Computed values

* hexagonal Sm(0001)/trigonal SrSb₂O₆(112̄0) interface: r2SCAN+rVV10 d_min (film–substrate) 2.15 angstrom, dipole-induced potential shift at the interface -1.07 eV
* hexagonal Cr₂AlC(0001) deposited on cubic CeO₂(111): r2SCAN+rVV10 with HSE06 band edges (remark: this method failed a lab check: a barrier's change between two metals on one substrate) n-SBH 0.74 eV, p-SBH 2.73 eV